DFT results

- K2MgSnO4 (space group F-43m): HSE06@PBE calculated lowest direct bandgap 3.323 eV